crystal	space group	case	experimental value	method	remark	formation energy [eV/atom]
TlBi	Pm3̄m	-	-	PBEsol+D3	doubtful: it includes the strain energy of another functional's geometry	0.1
WSnTe4	P3m1	-	-	LAK	doubtful: it includes the strain energy of another functional's geometry	0.3
CuPt-ordered InGaSb₂	-	-	-	r²SCAN+D4	doubtful: it includes the strain energy of another functional's geometry	-0.2
HFeO2	Pmn21	-	HFeO2 (orthorhombic): formation enthalpy = -558.1 kJ/mol (298 K)	TPSS	doubtful: it includes the strain energy of another functional's geometry	-1.1
Hf₂GeSiO₈	C2/m	-	-	vdW-DF-C09	-	-3.0
KMoIn₂F₆	Fm3̄m	-	-	GGA-PBEsol	doubtful: it includes the strain energy of another functional's geometry	-2.2
Janus SnSSe	-	-	-	LDA	-	-0.4
LiCuTa2O6	R3	-	-	GGA-PBEsol	-	-2.4
SnSiO₄	Cc	-	-	PBE+D3(BJ)	doubtful: it includes the strain energy of another functional's geometry	-2.0
CoPt₂NiGe₄	Pm	-	-	r²SCAN+rVV10	doubtful: it includes the strain energy of another functional's geometry	-0.4
Hf3Mn8Al	R3m	-	-	GGA-PBE	-	-0.2
SnC	P3m1	-	-	LDA	-	1.2
WZrS₂Te₂	P6̄m2	-	-	LDA	-	-0.7
CdSnN₂	R3m	-	-	GGA-PBE	doubtful: it includes the strain energy of another functional's geometry	0.4
BaHfPt2	Amm2	-	-	LDA	-	-0.6
KScAu₂Al₂	Cm	-	-	PET-OMat-S (machine-learned potential)	-	-0.3
Sc₃AlIn₂N₆	P31m	-	-	SevenNet-l3i5 (machine-learned potential)	-	-1.0
Ba2MgCr3O9	Fmm2	-	-	PBE+U	-	-2.4
SnGe	P6₃mc	-	-	GGA-PBEsol	-	0.0
MgZnGe2O6	R3	-	-	SevenNet-0+D3(BJ) (machine-learned potential)	-	-2.0
In₅ScN₆	P31m	-	-	GGA-PBEsol	-	-0.3
CoPd₂Sb	P3̄m1	-	-	GGA-PBE	-	-0.1
MnP-type FeP	-	-	formation enthalpy = -30 kcal/mol (298 K)	rev-vdW-DF2	-	-0.7
Sr₂TiMnO₆	P4/mmm	-	-	RPBE	not the ground state	-2.7
Ca₂NH	P3̄m1	-	-	GGA-PBEsol	-	-0.8
TiGe	P63/mmc	started as NiAs type	-	LDA	-	-0.5
GeTaCSn	R3m	-	-	optB86b-vdW	doubtful: it includes the strain energy of another functional's geometry	0.3
Zn₂Sb₂O₅	P3̄m1	-	-	rev-vdW-DF2	-	-1.1
GdPtBi	P4₂/mmc	-	-	GGA-PBEsol	-	-0.7
NaBaLaTeO₆	F4̄3m	-	-	r²SCAN	-	-2.4
InSb₃S₆	R3m	-	-	PBE+D3(BJ)	-	-0.4
W₂SiC	P4/mmm	-	-	PET-OMAD-S (machine-learned potential)	-	0.8